First-principles data

When copper zinc silicon sulfide (Cu2ZnSiS4) (Pc, #7) is calculated with HSE12s, the calculated band gap is 3.36 eV. When Cu2ZnSiS4 (orthorhombic wurtz-stannite, Pmn21) is measured, the optical gap is 3.25 eV (optical band edge).
When Ge3InGaTe6 (R3m) is calculated with HSE06, the density of states within about 0.4 eV of the Fermi level is 0.227 states/eV per atom.
We ran r2SCAN on Al3Ir3TiHf2Mg3 (Imm2, #44) (-0.75% equibiaxial strain in (001)) and found that its volume is 15.8 Å³ per atom.
When ordered Mg0.5Cd0.5Te (P-4m2, #115) is calculated with r2SCAN, the volume is 34.5 Å³ per atom.
We ran r2SCAN on Sc3InN4 (I4/mmm) (at 1.5 GPa) and found that its change in volume is -0.727 %.
We ran RS-DDH on ordered Hf0.5Zr0.25Ti0.25SSe (P1, #1) and found that its calculated band gap is 0.78 eV.
We ran PET-OMAD-S (machine-learned potential) on Ge5SSe3Te (I4mm) (remark: without LO-TO splitting) and found that its highest zone-center phonon frequency is 250 cm⁻¹.
We ran r2SCAN on NiMn3 (Pm-3m, #221) (remark: doubtful) and found that its density is 8.958 g/cm³, its mean distance to the nearest neighbour is 2.447 Å, its lattice constant a is 3.460 Å and its mean distance from the Ni site to its 12 nearest neighbours is 2.447 Å.
When Hg5CdSe2Te4 (C2, #5) is calculated with r2SCAN, the formation energy is -0.28 eV per atom.
We ran HISS on HfRuFeSi (Imm2) and found that its calculated band gap is 2.08 eV.
When La2Ir2Ni (Immm) is calculated with PET-OMat-S (machine-learned potential), the volume is 21.2 Å³ per atom.
When InCd2Pt9 (P-3m1, #164) is calculated with PBEsol, the formation energy is -0.24 eV per atom.
When Zn2SiO4 (I-42m) is calculated with TM, the hole mass (harmonic mean over directions) is 1.711 m_e.
When NaB2NbO6 (R-3, #148) is calculated with N12, the shear modulus (Hill average) is 38.30 GPa, the Young's modulus (Hill average) is 94.05 GPa, the elastic constant C11 is 205.0 GPa, the elastic constant C12 is 16.51 GPa and the elastic constant C13 is 18.25 GPa.
When NaICl (P1, #1) is calculated with AM05, the hole mass (harmonic mean over directions) is 0.951 m_e.
We ran PBEsol on Co2MoTa (Pmmm, #47) (remark: without LO-TO splitting) and found that its highest zone-center phonon frequency is 256 cm⁻¹.